Computed values

compound; space group; theory; ε″ (interband, 0.5 eV); ε″ (interband, 0.75 eV); ε″ (interband, 1 eV); ε″ (interband, 1.25 eV); ε″ (interband, 1.5 eV); ε″ (interband, 2 eV)
Ba2Pt4In3Sb; P-4m2; r2SCAN meta-GGA; 68; 33; 35; 33; 29; 14
WRuRhIr; Pmmm; r2SCAN meta-GGA; 36; 48; 50; 64; 57; 51